First-principles data

[CCSD(T)//ωB97X-D3(BJ)] the gas-phase dissociative electron attachment e⁻ + GeMeCl3 → GeCl3⁻ + CH3 (remark: not checked against measurements): thermochemical threshold energy at 0 K = -0.42 eV
[CCSD(T)//ωB97X-D3(BJ)] gas-phase ion-pair formation e⁻ + Sc(vinyl)Cl2 → ScCl2⁺ + C2H3⁻ + e⁻ (remark: not checked against measurements): thermochemical threshold energy at 0 K = 10.14 eV
[ωB97M-V//ωB97X-D3(BJ)] the gas-phase dissociative electron attachment e⁻ + Hf(MeCp)2Me(OMe) → Hf(MeCp)Me(OMe)⁻ + MeCp (remark: not checked against measurements): thermochemical threshold energy at 0 K = 4.03 eV
[r²SCAN-D4//ωB97X-D3(BJ)] the gas-phase dissociative electron attachment e⁻ + (CH2SiCl2)2 → C2H3Cl4Si2⁻ (SMILES Cl[Si]1(Cl)[CH][Si](Cl)(Cl)C1) + H, parent molecule: 1,1,3,3-tetrachloro-1,3-disilacyclobutane (remark: not checked against measurements): thermochemical threshold energy at 0 K = 0.94 eV